{"formula": "C18H16F4N2", "sg": "P-1", "xc": "r2SCAN+rVV10", "electrons per atom (filled shells, F 2p)": 5.3, "band centre from the valence band top (filled shells, F 2p) [eV]": -5.78}
{"formula": "Rb2MnCr2Se6", "sg": "C2/m, no. 12", "xc": "r2SCAN+rVV10", "electrons per atom (filled shells, Rb 4p)": 6.0, "band centre from the valence band top (filled shells, Rb 4p) [eV]": -11.67, "electrons per atom (filled shells, Mn 3d)": 5.3, "band centre from the valence band top (filled shells, Mn 3d) [eV]": -3.58, "electrons per atom (filled shells, Cr 3d)": 4.7, "band centre from the valence band top (filled shells, Cr 3d) [eV]": -2.16}
{"formula": "Zn13Ga3", "sg": "Amm2, no. 38", "xc": "r2SCAN", "electrons per atom (filled shells, Zn 3d)": 10, "band centre from the Fermi level (filled shells, Zn 3d) [eV]": -7.66, "electrons per atom (filled shells, Ga 4s)": 1.4, "band centre from the Fermi level (filled shells, Ga 4s) [eV]": -6.85, "electrons per atom (filled shells, Ga 4p)": 3.2, "band centre from the Fermi level (filled shells, Ga 4p) [eV]": -3.45}
{"formula": "La2CoGaBi", "sg": "P4/mmm, no. 123", "xc": "r2SCAN+rVV10", "electrons per atom (filled shells, Bi 6p)": 3.6, "band centre from the Fermi level (filled shells, Bi 6p) [eV]": -2.15}
{"formula": "BaTcO4Br", "sg": "C2/m, no. 12", "xc": "r2SCAN+rVV10", "electrons per atom (filled shells, Ba 5p)": 5.9, "band centre from the valence band top (filled shells, Ba 5p) [eV]": -11.48, "electrons per atom (filled shells, Tc 4d)": 4.2, "band centre from the valence band top (filled shells, Tc 4d) [eV]": -6.43, "electrons per atom (filled shells, O 2p)": 4.7, "band centre from the valence band top (filled shells, O 2p) [eV]": -4.12}
{"formula": "BaBi4O6Br2", "sg": "I4/mmm, no. 139", "xc": "r2SCAN+rVV10", "electrons per atom (filled shells, Ba 5p)": 5.9, "band centre from the Fermi level (filled shells, Ba 5p) [eV]": -10.27, "electrons per atom (filled shells, Bi 6s)": 1.7, "band centre from the Fermi level (filled shells, Bi 6s) [eV]": -9.96, "electrons per atom (filled shells, Bi 6p)": 1.5, "band centre from the Fermi level (filled shells, Bi 6p) [eV]": -4.63}
{"formula": "C14H12CdN8S2", "sg": "C2/c, no. 15", "xc": "r2SCAN+rVV10", "electrons per atom (filled shells, Cd 4d)": 10, "band centre from the valence band top (filled shells, Cd 4d) [eV]": -6.76, "electrons per atom (filled shells, C 2p)": 2.6, "band centre from the valence band top (filled shells, C 2p) [eV]": -5.01, "electrons per atom (filled shells, N 2p)": 3.5, "band centre from the valence band top (filled shells, N 2p) [eV]": -4.31}
{"formula": "C13H13N3O4", "sg": "Pc", "xc": "r2SCAN+rVV10", "electrons per atom (filled shells, N 2p)": 3.1, "band centre from the valence band top (filled shells, N 2p) [eV]": -6.32}
{"formula": "K2TeS4", "sg": "C2/m", "xc": "r2SCAN+rVV10", "electrons per atom (filled shells, S 3p)": 4.5, "band centre from the valence band top (filled shells, S 3p) [eV]": -3.01}
{"formula": "Ca2Au7Ge", "sg": "P-4m2, no. 115", "xc": "r2SCAN", "electrons per atom (filled shells, Au 5d)": 9.8, "band centre from the Fermi level (filled shells, Au 5d) [eV]": -4.54, "electrons per atom (filled shells, Ge 4s)": 1.8, "band centre from the Fermi level (filled shells, Ge 4s) [eV]": -8.20, "electrons per atom (filled shells, Ge 4p)": 3.0, "band centre from the Fermi level (filled shells, Ge 4p) [eV]": -3.52}
{"formula": "Rb3Y2NpTe6", "sg": "C2/m, no. 12", "xc": "r2SCAN+rVV10", "electrons per atom (filled shells, Rb 4p)": 6.0, "band centre from the valence band top (filled shells, Rb 4p) [eV]": -11.66, "electrons per atom (filled shells, Y 4d)": 1.8, "electrons per atom (filled shells, Np 6d)": 1.9, "electrons per atom (filled shells, Np 5f)": 4.2, "band centre from the valence band top (filled shells, Np 5f) [eV]": -0.55}
{"formula": "Sr2UNpS6", "sg": "P21/c", "xc": "r2SCAN+rVV10", "electrons per atom (filled shells, U 6d)": 2.4, "electrons per atom (filled shells, U 5f)": 2.9, "band centre from the valence band top (filled shells, U 5f) [eV]": -0.85, "electrons per atom (filled shells, Np 6d)": 2.3, "electrons per atom (filled shells, Np 5f)": 3.9, "band centre from the valence band top (filled shells, Np 5f) [eV]": -1.34}
{"formula": "C7H12AlBCl6N2", "sg": "P21, no. 4", "xc": "r2SCAN+rVV10", "electrons per atom (filled shells, N 2p)": 3.1, "band centre from the valence band top (filled shells, N 2p) [eV]": -5.82, "electrons per atom (filled shells, H 1s)": 0.7, "band centre from the valence band top (filled shells, H 1s) [eV]": -5.02, "electrons per atom (filled shells, Al 3p)": 0.8, "band centre from the valence band top (filled shells, Al 3p) [eV]": -2.80}
{"formula": "tricobalt tellurate", "sg": "C2/c, no. 15", "xc": "r2SCAN+U", "electrons per atom (filled shells, O 2p)": 5.1, "band centre from the valence band top (filled shells, O 2p) [eV]": -3.62}
{"formula": "Nb14WIn", "sg": "P4/mmm, no. 123", "xc": "r2SCAN", "electrons per atom (filled shells, Nb 4d)": 4.2, "band centre from the Fermi level (filled shells, Nb 4d) [eV]": -1.79, "electrons per atom (filled shells, W 5d)": 4.9, "band centre from the Fermi level (filled shells, W 5d) [eV]": -2.07, "electrons per atom (filled shells, In 5s)": 1.0, "band centre from the Fermi level (filled shells, In 5s) [eV]": -6.75}
{"formula": "Cs4LiPu3O12", "sg": "I4/m, no. 87", "xc": "r2SCAN+U", "electrons per atom (filled shells, Cs 5p)": 5.9, "band centre from the valence band top (filled shells, Cs 5p) [eV]": -6.36, "electrons per atom (filled shells, Pu 6d)": 1.6, "band centre from the valence band top (filled shells, Pu 6d) [eV]": -3.57, "electrons per atom (filled shells, Pu 5f)": 4.8, "band centre from the valence band top (filled shells, Pu 5f) [eV]": -2.05}
{"formula": "Zr3CNS", "sg": "P-3m1, no. 164", "xc": "r2SCAN", "electrons per atom (filled shells, Zr 4d)": 2.7, "band centre from the Fermi level (filled shells, Zr 4d) [eV]": -3.62, "electrons per atom (filled shells, C 2p)": 3.3, "band centre from the Fermi level (filled shells, C 2p) [eV]": -3.45, "electrons per atom (filled shells, N 2p)": 4.1, "band centre from the Fermi level (filled shells, N 2p) [eV]": -5.16}
{"formula": "Ca2RhCu3", "sg": "R-3m", "xc": "r2SCAN", "electrons per atom (filled shells, Rh 4d)": 8.9, "band centre from the Fermi level (filled shells, Rh 4d) [eV]": -2.10, "electrons per atom (filled shells, Cu 3d)": 9.8, "band centre from the Fermi level (filled shells, Cu 3d) [eV]": -3.10}
{"formula": "K3AcPu2O9", "sg": "C2, no. 5", "xc": "r2SCAN+U", "electrons per atom (filled shells, Pu 6d)": 1.6, "band centre from the valence band top (filled shells, Pu 6d) [eV]": -3.38, "electrons per atom (filled shells, Pu 5f)": 4.7, "band centre from the valence band top (filled shells, Pu 5f) [eV]": -2.00, "electrons per atom (filled shells, O 2p)": 4.6, "band centre from the valence band top (filled shells, O 2p) [eV]": -2.30}
{"formula": "C6H8O5", "sg": "P2/c, no. 13", "xc": "r2SCAN+rVV10", "electrons per atom (filled shells, C 2p)": 2.5, "band centre from the valence band top (filled shells, C 2p) [eV]": -5.69, "electrons per atom (filled shells, H 1s)": 0.4, "band centre from the valence band top (filled shells, H 1s) [eV]": -8.06, "electrons per atom (filled shells, O 2p)": 4.7, "band centre from the valence band top (filled shells, O 2p) [eV]": -5.91}
{"formula": "Li5ScSn6", "sg": "P2/m", "xc": "r2SCAN", "electrons per atom (filled shells, Sc 3d)": 2.0, "band centre from the Fermi level (filled shells, Sc 3d) [eV]": -1.91, "electrons per atom (filled shells, Sn 5s)": 1.6, "band centre from the Fermi level (filled shells, Sn 5s) [eV]": -7.32, "electrons per atom (filled shells, Sn 5p)": 3.0, "band centre from the Fermi level (filled shells, Sn 5p) [eV]": -2.73}
{"formula": "MnSbO2(PO4)", "sg": "Pbcn, no. 60", "xc": "r2SCAN+U", "electrons per atom (filled shells, Mn 3d)": 5.1, "band centre from the valence band top (filled shells, Mn 3d) [eV]": -2.09, "electrons per atom (filled shells, Sb 5s)": 0.7, "band centre from the valence band top (filled shells, Sb 5s) [eV]": -9.37, "electrons per atom (filled shells, Sb 5p)": 1.1, "band centre from the valence band top (filled shells, Sb 5p) [eV]": -6.06}
{"formula": "Tm3Co2Ge4", "sg": "C2/m, no. 12", "xc": "r2SCAN", "electrons per atom (filled shells, Tm 5d)": 2.2, "band centre from the Fermi level (filled shells, Tm 5d) [eV]": -2.86, "electrons per atom (filled shells, Co 3d)": 7.9, "band centre from the Fermi level (filled shells, Co 3d) [eV]": -2.08, "electrons per atom (filled shells, Ge 4s)": 1.3, "band centre from the Fermi level (filled shells, Ge 4s) [eV]": -9.11}
{"formula": "LaAu10Bi", "sg": "Pmmm", "xc": "r2SCAN", "electrons per atom (filled shells, La 5d)": 1.9, "band centre from the Fermi level (filled shells, La 5d) [eV]": -3.48, "electrons per atom (filled shells, La 4f)": 0.2, "band centre from the Fermi level (filled shells, La 4f) [eV]": -2.51, "electrons per atom (filled shells, Au 5d)": 9.7, "band centre from the Fermi level (filled shells, Au 5d) [eV]": -4.48}
{"formula": "ZnSnP2O7", "sg": "P-1, no. 2", "xc": "r2SCAN", "electrons per atom (filled shells, P 3p)": 1.1, "band centre from the valence band top (filled shells, P 3p) [eV]": -6.90, "electrons per atom (filled shells, O 2p)": 5.1, "band centre from the valence band top (filled shells, O 2p) [eV]": -4.56}
{"formula": "TaMo3B2C2", "sg": "Amm2, no. 38", "xc": "r2SCAN", "electrons per atom (filled shells, Ta 5d)": 3.7, "electrons per atom (filled shells, Mo 4d)": 5.1, "band centre from the Fermi level (filled shells, Mo 4d) [eV]": -4.01, "electrons per atom (filled shells, B 2p)": 2.4, "band centre from the Fermi level (filled shells, B 2p) [eV]": -5.40, "electrons per atom (filled shells, C 2p)": 3.3}
{"formula": "K2VSe2S", "sg": "P-1, no. 2", "xc": "r2SCAN+rVV10", "electrons per atom (filled shells, S 3p)": 4.7, "band centre from the valence band top (filled shells, S 3p) [eV]": -3.36}
{"formula": "Pa3Ru2RhGa3", "sg": "P-62m, no. 189", "xc": "r2SCAN", "electrons per atom (filled shells, Rh 4d)": 8.2, "band centre from the Fermi level (filled shells, Rh 4d) [eV]": -2.86, "electrons per atom (filled shells, Ga 4s)": 1.0, "band centre from the Fermi level (filled shells, Ga 4s) [eV]": -6.61, "electrons per atom (filled shells, Ga 4p)": 1.9, "band centre from the Fermi level (filled shells, Ga 4p) [eV]": -2.72}
{"formula": "Ra2MgF6", "sg": "I4/mmm, no. 139", "xc": "r2SCAN", "electrons per atom (filled shells, F 2p)": 5.8, "band centre from the valence band top (filled shells, F 2p) [eV]": -1.28}
{"formula": "Fr2Ag2SeS", "sg": "P21/m, no. 11", "xc": "r2SCAN+rVV10", "electrons per atom (filled shells, Ag 4d)": 9.8, "band centre from the valence band top (filled shells, Ag 4d) [eV]": -3.37, "electrons per atom (filled shells, Se 4p)": 5.1, "band centre from the valence band top (filled shells, Se 4p) [eV]": -1.28, "electrons per atom (filled shells, S 3p)": 5.1, "band centre from the valence band top (filled shells, S 3p) [eV]": -1.52}
{"formula": "Cu2Au3Ga2", "sg": "C2/m, no. 12", "xc": "r2SCAN", "electrons per atom (filled shells, Cu 3d)": 9.7, "band centre from the Fermi level (filled shells, Cu 3d) [eV]": -3.17, "electrons per atom (filled shells, Au 5d)": 9.7, "band centre from the Fermi level (filled shells, Au 5d) [eV]": -4.90, "electrons per atom (filled shells, Ga 4s)": 1.3, "band centre from the Fermi level (filled shells, Ga 4s) [eV]": -6.61}
{"formula": "Ti6CrRh5", "sg": "Cmmm", "xc": "r2SCAN", "electrons per atom (filled shells, Ti 3d)": 2.8, "band centre from the Fermi level (filled shells, Ti 3d) [eV]": -2.73, "electrons per atom (filled shells, Cr 3d)": 5.4, "band centre from the Fermi level (filled shells, Cr 3d) [eV]": -1.55, "electrons per atom (filled shells, Rh 4d)": 8.3, "band centre from the Fermi level (filled shells, Rh 4d) [eV]": -3.76}